reaction HBr* → Br* + H* on Mo/N-terminated β-Mo2N(001) by rev-vdW-DF2 (remark: the saddle is mainly another motion than the bond's breaking) → Br-H bond length in the transition state (breaking bond) 1.47 Å, magnitude of the imaginary vibrational wavenumber at the saddle point, slab kept rigid 55 cm⁻¹, q_ads(TS), net Bader charge -0.03 e, ΔZPE‡ (forward) -0.03 eV
the reaction HBr* → Br* + H* on N-terminated ε-TaN(10-11) by rev-vdW-DF2 (remark: the saddle is mainly another motion than the bond's breaking) → Br-H bond length in the transition state (breaking bond) 1.48 Å, magnitude of the imaginary vibrational wavenumber at the saddle point, slab kept rigid 119 cm⁻¹, q_ads(TS), net Bader charge -0.03 e, ΔZPE‡ (forward) -0.02 eV